Computed values

- zinc-blende CdTe (F-43m), (110) surface: r²SCAN+rVV10 semilocal ionisation energy 5.50 eV, semilocal electron affinity 4.33 eV [measured: ionisation energy = 5.78 eV ((110) face, photothreshold); CdTe (cubic, F-43m): electron affinity = 4.28 eV]
- GdZnGa (P6_3/mmc, no. 194): r²SCAN energy of formation -0.61 eV per atom
- TcFe4 (Fmmm), (101) surface: r²SCAN work function 3.93 eV
- Ba8Sr8Ti15SnO48 (Imm2, no. 44): r²SCANh calculated band gap 3.15 eV
- Ni7B3 (P6_3mc, no. 186): revTPSS volume 8.8 Å³ per atom
- thallium magnesium fluoride (P6_3/mmc, no. 194), (11-26)-oriented surface: r²SCAN surface energy 0.60 J/m²
- Zr2Ir6B (Fm-3m, no. 225): r²SCAN density 17.01 g/cm³, energy above competing phases -131 meV/atom, cohesive energy 7.59 eV/atom, states at Fermi level 0.36 per eV per atom
- Ba4ZrN4 (P-1, no. 2): r²SCAN net moment 0.00 μB per atom
- La2MgRh4Ge3 (P-4m2, no. 115), (1 1 2)-oriented surface: r²SCAN adsorption energy of H by r2SCAN -0.84 eV, adsorption energy of S by r2SCAN -2.216 eV, adsorption energy of H less that of S by r2SCAN 1.37 eV
- Zr4Pd2O (Fd-3m, no. 227), (3 1 1)-oriented surface: r²SCAN surface energy 1.82 J/m²
- GdBiCr2O8 (I-4m2), (310) surface: r²SCAN+rVV10 surface energy 0.69 J/m²
- Ag2ZnSnTeS3 (Cm, no. 8): r²SCAN+rVV10 energy of formation -0.39 eV per atom
- LiYS2 (R-3m, no. 166): r²SCAN+rVV10 volume 20.1 Å³ per atom
- Ga2SnO4 (P-62c, no. 190): HSE calculated band gap 3.41 eV
- In5As3S3 (Pmm2, no. 25), (1 3 2)-oriented surface: r²SCAN+rVV10 surface energy 0.64 J/m²
- Bi12SnO20 (I23, no. 197), Mg interstitial (Mg_i): r²SCAN, against HSE06's band edges defect's deepest level, from the nearer band edge 0.41 eV
- BaTb2MgO5 (Immm, no. 71): r²SCAN density 7.45 g/cm³, energy above competing phases 12 meV/atom
- NaCu7P8N16 (I-4), (114) surface: r²SCAN (remark: may be polar) surface energy 1.62 J/m²
- Co2PtNb4Se12 (C2/m, no. 12), (4 0 -1)-oriented surface, treated as non-magnetic: r²SCAN+rVV10 surface energy 0.29 J/m²
- Ba2Pt4Ge5 (Cmcm, no. 63): r²SCAN net moment 0.00 μB per atom
- Sr2(O2)F2 (C2/m, no. 12), (1 1 -2)-oriented surface: r²SCAN+rVV10 surface energy 0.73 J/m²
- Lu4GaS3 (I4/mmm, no. 139): r²SCAN+rVV10 volume 20.3 Å³ per atom
- Zn2SnS4 (I-4, no. 82), (1 1 0)-oriented surface: r²SCAN surface energy 0.76 J/m²
- KAgBi2O4 (C2/m): HSE calculated band gap 2.90 eV